DFT results

TiRhPtZn (No. 119), (100)-oriented surface, slab thickness = 10.0 Å by HISS → calculated band gap E_g 0.0 eV
CrB-type YGe, (110)-oriented surface, slab thickness = 3.9 Å by r2SCAN+D3(BJ) → calculated band gap E_g 0.0 eV; vs experimental value: bulk YGe (Cmcm): band gap = 0 eV (metallic, no gap)
Sr3Au4Al2 (No. 12), (010)-oriented surface, slab thickness = 6.9 Å by HSE → calculated band gap E_g 0.0 eV
Sc4PdZnGa2 (No. 166), (11-20)-oriented surface, slab thickness = 7.0 Å by HSE → calculated band gap E_g 0.0 eV
InSbSe3 (No. 36), 2D sheet, 1L by HSE06+D3 → calculated band gap E_g 0.9 eV; vs experimental value: bulk InSbSe3 (α, orthorhombic): band gap = 1.1 eV
BaRhCoSn2 (P4/nmm) by r2SCAN+rVV10 → calculated band gap E_g 0.0 eV
Sc4ZrRh5 (No. 123), (110)-oriented surface, slab thickness = 9.0 Å by HSE → calculated band gap E_g 0.0 eV
LaAg2Zn (R-3m) by GGA-PBEsol → calculated band gap E_g 0.0 eV